2H delafossite copper indium oxide / DFT-LDA / bulk modulus 143 GPa
Pb2SSe in P4/mmm / SevenNet-l3i5 (machine-learned potential) / volume 29 Å³/atom
La2RuAlO6 in P4/mmm, under 4 GPa pressure / GGA-PBEsol / change in volume -1.797 %
Si5GeSb8 in Cc / GGA-PBE / density 4.583 g/cm³ / mean distance to the nearest neighbour 2.646 Å / lattice constant a 11.17 Å / lattice constant b 19.40 Å / lattice constant c 7.943 Å / β of the conventional cell 90.24 °
K3NbO8 in I-42m / r2SCAN meta-GGA / lattice constant a 6.816 Å / lattice constant c 7.745 Å / density 3.122 g/cm³ / mean distance to the nearest neighbour 1.839 Å / shortest distance from Nb to its first shell of neighbours 2.005 Å / longest distance from Nb to its first shell of neighbours 2.059 Å; vs lab value: a = 6.79, c = 7.88 Å (K3CrO8 type)
MgZn in Pm-3m / GGA-PBEsol (remark: without LO-TO splitting) / top optical phonon 215 cm-1
KLaRuO4 in I4mm, (001)-plane biaxial strain: +1.5% / GGA-PBE / density of states at the Fermi level 0.718 states/eV per atom / mean in-plane stress, positive in tension 3.843 GPa
GeTiO3 in R-3, -3% biaxial strain in the (0001) plane, other dimensions held / vdW-DF2 / hole mass (harmonic mean over directions) 0.718 m_e / energy relative to the unstrained cell 20.01 meV/atom / mean in-plane stress, positive in tension -7.542 GPa
AlCu in Pm-3m / optB88-vdW / density of states within about 0.2 eV of the Fermi level 0.343 states/eV per atom / mean Fermi velocity 9.329 10⁵ m/s
BiSbTe3, 2D sheet / PBE+D3 / electron affinity 4.3 eV
ZrNbN2 in P4/mmm, +3.6% equibiaxial strain in (001), other strain components zero / GGA-PBE / density of states within about 0.2 eV of the Fermi level 0.506 states/eV per atom / energy relative to the unstrained cell 55.56 meV/atom / mean in-plane stress, positive in tension 19.71 GPa
MgZnO2 in C2/m, -1.2% uniaxial strain along [100] / MACE-MPA-0 (machine-learned potential) / energy relative to the unstrained cell 1.121 meV/atom / uniaxial stress, positive in tension -3.018 GPa
Na2CO3 in P63/mmc / RPBE+D3 / calculated smallest direct gap 3.453 eV
ZrTi3O8 in P2/m, -3% biaxial strain in the (010) plane, other dimensions held / r2SCAN meta-GGA / calculated smallest direct gap 2.567 eV
MoSn3S8 in R-3m, +2.4% biaxial strain in the (0001) plane / r2SCAN+rVV10 / density of states within about 0.4 eV of the Fermi level 0.451 states/eV per atom
aluminum sulfide in R-3c, (0001)-plane biaxial strain: +2% / GGA-PBE / energy relative to the unstrained cell 8.701 meV/atom / mean in-plane stress, positive in tension 3.915 GPa